Calculations on a fluorine-for-oxygen substitution neighboring an interstitial hydrogen atom (F_O–H_i) in bromellite (BeO) (charge -2, atom: Be with 1 H at 1.40 Å, 3 O at 1.71 to 1.93 Å, 1 F at 1.75 Å and 2 Be at 2.07 to 2.20 Å, 1.4 Å from the defect) with r²SCAN ΔSCF (remark: such values missed their lab check, which had only other elements; functionals differ on Be's initial-state shifts) yield a Be 1s initial-state CLS vs. defect-free bulk of -1.15 eV and a ΔEB(Be 1s) due to final-state effects (vs. the pristine host) of -0.91 eV.
With DFT (r2SCAN), we obtain for an O atom (bonded to 2 In and 2 Zn; 3.41 Å from the defect) at an O vacancy holding one H (charge -1; as H on metal; the missing O was bonded to 2 In and 2 Zn; nearest metals In at 1.6 Å, In at 2.0 Å, Zn at 2.1 Å, Zn at 3.2 Å and Zn at 3.5 Å) in amorphous mixed oxide of indium, gallium and zinc in the atomic proportions 5:1:3 (remark: such values missed their lab check; a learned potential made the glass; metals trap two of the electrons, and in HSE06 such forms are almost never as stable as charge +1) a ¹⁷O quadrupolar coupling constant C_Q of 2.67 MHz and an asymmetry ηQ of the quadrupole coupling tensor of 0.07.